Calculated properties

CsRb2Mg3H9 (cesium rubidium magnesium hydride) (space group R3m)
functional: DFT-HSE06
remark: doubtful: it includes the strain energy of another functional's geometry
ΔE_mix vs. R-3m CsMgH3 and R-3m RbMgH3: 1.605 meV/atom